DFT results

We ran DFT-HSE06 on Li substituting for Zn (site 2 of 3) in Sr2Au3Zn4Al (C222) (1 in 12) and found that its density of states within about 0.4 eV of the Fermi energy is 0.371 states/eV per atom. We ran DFT-r2SCAN on Zr3As2 (Pnma) and found that its density of states within about 0.4 eV of the Fermi energy is 0.503 states/eV per atom. We ran DFT (LDA) on Ni2AlO4 (I4_1/amd) and found that its density of states within about 0.4 eV of the Fermi energy is 0.579 states/eV per atom, its spin polarization P close to the Fermi level is 70.79 % and its maximum local spin moment is 1.121 μ_B. We ran LDA (VWN) on Cu3Sn (P63/mmc) and found that its density of states within about 0.4 eV of the Fermi energy is 0.281 states/eV per atom. We ran DFT-PBEsol on V_Zr× in HfZrPd4In2 (P-6m2) (32-atom simulation cell) and found that its density of states within about 0.4 eV of the Fermi energy is 0.615 states/eV per atom. When Ni6AgCu (P-1) is calculated with DFT-HSE06, the density of states within about 0.4 eV of the Fermi energy is 0.261 states/eV per atom, the spin polarization P close to the Fermi level is -19.77 % and the maximum local spin moment is 0.977 μ_B. When a 2D sheet of AgBrCl is calculated with MS-PBEl, the density of states within about 0.4 eV of the Fermi energy is 0.780 states/eV per atom. When Zr_Hf in HfTaGe (I4/mmm) (25% Zr-doped) is calculated with DFT-HSE06, the density of states within about 0.4 eV of the Fermi energy is 0.360 states/eV per atom.